| compound | symmetry | system | theory | remark | result |
|---|---|---|---|---|---|
| MgSnSb2 | I-42d | (110) surface, 6.9 Å film | LDA | - | electron affinity 4.7 eV |
| W5Ta6Ti(0 0 1) surface | Immm, no. 71 | 13.6 Å film | HSE06 | - | workfunction 4.9 eV |
| Cu2PtY3Cd2Mg | Amm2, no. 38 | - | rSCAN | doubtful: it includes the strain energy of another functional's geometry | E_f -0.5 eV atom⁻¹ |
| Al2SrAs2(11-20) surface | P63/mmc, no. 194 | 6.0 Å film | r2SCAN | - | average nearest-neighbor distance 2.544 angstrom; vertical distance between the film's topmost and bottommost nuclei 4.312 angstrom; shortest interatomic distance 2.371 angstrom |
| V2Hf2C3 | C2/m, no. 12 | zirconium-on-hafnium substitution (Zr_{Hf}), 1 in 10 | HSE06 | - | substitution energy 0.0 eV |
| Ir4PdTi11 | C2, no. 5 | middle pair | r2SCAN | - | closest separation of the Pd atom pair 3.109 angstrom |
| Cu2ZnSnS4 | I-4 | Co substituting for Zn, 1 in 4 | r2SCAN | - | total magnetic moment per cell 3 μB; highest spin magnetic moment among all atomic sites 2.299 μB |
| Cu5Pd4(1 1 0) surface | I4/mmm, no. 139 | 17.0 Å film | BEEF-vdW | doubtful: it includes the strain energy of another functional's geometry | surface energy σ 1.4 J m-2 |
| AlPtFeHf(1 1 0) surface | F-43m, no. 216 | 6.6 Å film | MACE-MPA-0 (machine-learned potential) | - | surface energy σ 1.6 J m-2 |
| Zr2SiGe | Pmc21, no. 26 | - | PBEsol | - | density of states within about 0.4 eV of the Fermi energy 0.298 states/eV per atom |
| PdCo4Fe5 | P4/m, no. 83 | - | HSE06 | doubtful: it includes the strain energy of another functional's geometry | E_f -0.4 eV atom⁻¹ |
| LiLa2FeO6 | R-3 | In substituting for Fe, 1 in 4 | SCAN0 | not the ground state; doubtful | calculated largest Eg near the Fermi energy 1.542 eV |